First-principles data

| Compound | Symmetry | Case | Theory | Substitution energy E_sub [eV] |
|---|---|---|---|---|
| Heusler TiAlRu2 | Fm-3m, cubic | Fe substituting for Ru, substituted fraction x = 1/16 | MACE-MPA-0 (machine-learned potential) | 0.6 |
| Mo2 S8 Ta1 Ti1 | Pmm2, orthorhombic | Cl substituting for S (next to 1 Mo and 2 Ti), substituted fraction x = 1/32 | PBE+D3(BJ) | -0.9 |